Calculated properties

Task: estimate the r2SCAN+D3(BJ) result for a two-dimensional (2D) nanosheet of Mg2SeI2 in P-3m1, no. 164 (thickness of 2 layers).
Answer: cleaving energy 0.23 J/m²

Q: What does r2SCAN+D3(BJ) give for a two-dimensional (2D) nanosheet of LuOBr in R-3m, no. 166 (thickness of 2 layers)?
A: The cleaving energy is 0.26 J/m².

Task: estimate the HSE06+D3 result for a two-dimensional (2D) nanosheet of Cu2TeBr6 in R-3, no. 148 (layer number N = 1).
Answer: cleaving energy 0.17 J/m²

Task: estimate the PET-OMat-S+D3(BJ) (machine-learned potential) result for a sheet of In3Ga3STe5 in Cm (2 layers).
Answer: cleaving energy 0.33 J/m²

Task: estimate the rVV10 result for a two-dimensional (2D) nanosheet of Ag2TeI6 in P-31m, no. 162 (thickness of 2 layers).
Answer: cleaving energy 0.30 J/m²

Q: What does CHGNet 0.3.0+D3(BJ) (machine-learned potential) give for a sheet of Ga2TeS in P-3m1 (4 layers)?
A: The cleaving energy is 0.42 J/m².

Task: estimate the r2SCAN+D3(BJ)-ATM result for a sheet of ZrBrCl in P21/m (2 layers).
Answer: cleaving energy 0.22 J/m²

Task: estimate the r2SCAN+D3(BJ) result for a sheet of Ga2SeS in R3m (2 layers).
Answer: cleaving energy 0.27 J/m²

Task: estimate the SCAN+rVV10 result for a two-dimensional (2D) nanosheet of Hf2TiS5Se in Cm, no. 8 (layer number N = 1).
Answer: cleaving energy 0.27 J/m²

Q: What does r2SCAN+D3(BJ) give for a two-dimensional (2D) nanosheet of Hf3Zr2S6Te4 in Cm, no. 8 (layer number N = 1)?
A: The cleaving energy is 0.30 J/m².

Task: estimate the rVV10 result for a two-dimensional (2D) nanosheet of HfP2O6F2 in P-3m1, no. 164 (thickness of 2 layers).
Answer: cleaving energy 0.30 J/m²

Q: What does r2SCAN+rVV10 give for a two-dimensional (2D) nanosheet of LiCrBr4 in P2/m, no. 10 (thickness of 2 layers)?
A: The cleaving energy is 0.24 J/m².

Q: What does PET-OMat-S+D3(BJ) (machine-learned potential) give for a sheet of PtS2 in P63mc (4 layers)?
A: The cleaving energy is 0.53 J/m².

Task: estimate the r2SCAN+D3(BJ) result for a two-dimensional (2D) nanosheet of CuC3NH4I in P-1, no. 2 (thickness of 2 layers).
Answer: cleaving energy 0.24 J/m²

Q: What does r2SCAN+D3(BJ) give for a two-dimensional (2D) nanosheet of HfPtSe2Te2 in Cm, no. 8 (thickness of 2 layers)?
A: The cleaving energy is 0.39 J/m².

Q: What does r2SCAN+D3(BJ) give for a two-dimensional (2D) nanosheet of NbMo4SSe9 in Cm, no. 8 (thickness of 2 layers)?
A: The cleaving energy is 0.51 J/m².